DFT results

crystal; space group; system; theory; remark; surface energy σ [J m⁻²]
Pb₃In₂Te₃I₂(011) surface; Cmcm; -; DFT-r2SCAN; -; 0.08
Ca₂NiTeO₆(101) surface; P2₁/c; -; DFT-r2SCAN; -; 1.30
RhIr₃Si₂(210) surface; P2₁/m; -; DFT-r2SCAN; -; 2.05
Sr₂Mg₃Se₅(201) surface; C2/m; -; r2SCAN+rVV10; -; 0.53
CsBa₇Sc₄Nb₄O₂₄(100) surface; P-43m; -; DFT-r2SCAN; -; 0.97
Sc2ZrN3; Immm; (010) surface; DFT-r2SCAN; -; 1.48
CaSiAs₂(101) surface; I-42d; -; r2SCAN+rVV10; perhaps lowered by a distortion; 0.87
RuCu(0001) surface; R-3m; -; DFT-r2SCAN; -; 1.62
InSn₂Se₂Br(101) surface; P2₁/m; -; r2SCAN+rVV10; -; 0.30
half-Heusler HfPtSn(110) surface; -; -; r2SCAN+rVV10; -; 2.21
GdHfO₂N(010) surface; Pnma; -; DFT-r2SCAN; -; 1.40
SrCu2Ge2; I4/mmm; (112) surface; DFT-r2SCAN; -; 0.95
Ca₂MgMoO₆(01-15) surface; R3; -; DFT-r2SCAN; -; 1.27
Ti₂GaN(150) surface; Cmcm; -; DFT-r2SCAN; -; 1.68
RhSn2; I4/mcm; (332) surface; DFT-r2SCAN; -; 0.95
Cs₂Ge₂SiO₇(001) surface; P1; -; r2SCAN+rVV10; -; 0.28